Computed values

formula & symmetry & method & B$_{0}$ [GPa] \\
\hline
Ca6SeTeS4 & C2 & r2SCAN & 54 \\
Ti$_{3}$Rh$_{3}$Pt$_{3}$Cu$_{2}$Pd & P$\bar{1}$ & r2SCAN & 229 \\
Ca$_{2}$Mg$_{3}$Au$_{2}$Ga & Cm & PBEsol & 52 \\
YNi$_{2}$CuGa$_{4}$ & R$\bar{3}$m & SevenNet-l3i5 (machine-learned potential) & 109 \\
WMoSeTe$_{3}$ & Pmn2$_{1}$ & rVV10 & 42 \\
Hf$_{2}$ZrS$_{4}$Se$_{2}$ & C2 & rVV10 & 37 \\
ordered Rb$_{2}$S$_{0.5}$Se$_{0.5}$ & R$\bar{3}$m & PET-MAD-S 1.6 (machine-learned potential) & 16 \\
Ti$_{2}$Ni$_{2}$Ga & P4/mbm & MACE-MPA-0 (machine-learned potential) & 142 \\